{"compound": "PbTaO4", "space_group": "I-42d", "method": "r2SCAN+rVV10", "net magnetic moment [μB per atom]": 0.00}
{"compound": "ordered Rb1.5Na0.5RuO4", "space_group": "P-3m1", "method": "DFT (r2SCAN)", "formation energy [eV per atom]": -1.47}
{"compound": "SrLaZnInSe5", "space_group": "Cmc2_1", "method": "r2SCAN+rVV10", "volume [Å³ per atom]": 25.1}
{"compound": "Cs3AcI6", "space_group": "P2_1/c", "method": "DFT (PBE)", "computed band gap [eV]": 3.97}